Computed values

We ran DFT-HSE06 on C₄H₇I₂NTe₂ (Cc) and found that its cell volume per atom is 19.0 Å3/atom.
When FeAuSb₄ (P2/m) (-1.5% biaxial strain in the (001) plane) is calculated with PET-OMat-S (machine-learned potential), the cell volume per atom is 23.2 Å3/atom.
When Ge₄SSe₂Te (P2/m) (at 4.5 GPa) is calculated with vdW-DF3-opt1, the cell volume per atom is 21.0 Å3/atom.
We ran PET-OMAD-S (machine-learned potential) on Ag₃Pd₂Sn (C2) (at 2.5 GPa) and found that its cell volume per atom is 16.3 Å3/atom.